We ran r²SCAN on Sc2InN3 in I4/mmm ((001) biaxial strain, ε = +1.5%) and found that its lattice constant a is 3.271 Å, its lattice constant c is 13.60 Å, its density is 5.631 g/cm³, its mean distance to the nearest neighbour is 2.231 Å, its shortest distance from Sc to its first shell of neighbours is 2.199 Å and its longest distance from Sc to its first shell of neighbours is 2.313 Å.
When C5P4 in R3c is calculated with r²SCAN, the electron effective mass is 2.36 m_e.